| Crystal | Symmetry | Case | Theory | Remark | Magnetic moment per atom [Bohr magnetons per atom] |
|---|---|---|---|---|---|
| WCo5 | Cmmm | +2.4% biaxial strain in the (001) plane | BLYP | - | 0.72 |
| MnFeGe | #194 | - | r²SCAN | - | 1.96 |
| WV2CrN4 | #65 | - | r²SCAN | - | 0.67 |
| CdTiVO4 | Cm | - | EV93 | - | 0.41 |
| FeRuIr4 | #10 | - | rev-vdW-DF2 | - | 0.28 |
| LaFeSnN | #129 | spins alternating (110) planes | GGA-PBEsol | - | 0.00 |
| SrCo2SiGe | #107 | on the lattice of SrRh2SiGe | GGA-PBEsol | - | 0.11 |
| SiMnSe4 | #12 | +1% biaxial strain in the (100) plane, other dimensions held | HSE12s | - | 0.50 |
| UCu2P2O10 | #12 | +2% biaxial strain in the (010) plane | GGA-PBEsol | - | 0.00 |
| Co5Ge | #164 | at 5 GPa | HSE | - | 1.63 |
| MoMnAs | #129 | -1.5% uniaxial strain along [100] | GGA-PBEsol | - | 0.00 |
| CsCl-type NiMn | - | -2% uniaxial strain along [001] | WC | - | 2.14 |
| Hf3TiFe8 | #160 | +1.5% biaxial strain in the (10-10) plane, other dimensions held | GGA-PBEsol | doubtful | 1.02 |
| UGeSe | #139 | +1.5% uniaxial strain along [001], other dimensions held | mBEEF | - | 0.72 |
| MnFeZn4 | #71 | - | GGA-PBEsol | - | 0.86 |
| TlMnOSe | #129 | - | r²SCAN | - | 0.99 |
| KNaMnH6 | #129 | - | r²SCAN | - | 0.33 |
| V8CrFe3 | #12 | - | OFR2 | - | 0.14 |
| B19 TiAu | #51 | - | MS2 | - | 0.56 |
| Sr2CuCrO3S | #59 | spins up-up-down-down | TASK | - | 0.00 |
| BaV2SnO6 | #123 | - | r²SCAN | - | 0.20 |
| CeAuOS | #67 | +3.6% shear strain between [010] and [001] | HSE | - | 0.25 |
| MnAl | P4/mmm | spins parallel | GGA-PBEsol | - | 1.14 |
| Cr2Te2ClI | Pmm2 | on the lattice of Cr2Se2ClI | HSE | - | 1.01 |
| Mn2AlB2 MAB phase | - | - | r²SCAN | - | 0.18 |
| HfNi7 | #187 | +3.6% shear strain between [1-100] and [0001] | r²SCAN | - | 0.28 |
| TiVO4 | #26 | -0.75% biaxial strain in the (001) plane | GGA-PBEsol | - | 0.17 |
| KRuO3 | #14 | -0.5% biaxial strain in the (001) plane | B1WC | - | 0.20 |
| BaPbUCoO6 | #129 | - | PBEsol+SOC | doubtful | 0.28 |
| Co3Zn4 | #166 | - | r²SCAN+rVV10 | - | 0.73 |
| Ti2TaV3C4 | #164 | - | HISS | doubtful: the cell isn't fully relaxed | 0.31 |
| VCu7 | #225 | - | HSE | - | 0.37 |